{"formula": "Ba3IrO6", "sg": "P4/mnc, no. 128", "xc": "r²SCAN", "maximum sphere-projected spin moment [μB]": 1.18, "energy of the lowest competing magnetic order relative to the lowest altermagnetic order [meV per magnetic atom]": -1.3}
{"formula": "Rb2LiUSe4", "sg": "P2/m, no. 10", "xc": "r2SCAN+rVV10", "maximum sphere-projected spin moment [μB]": 1.33}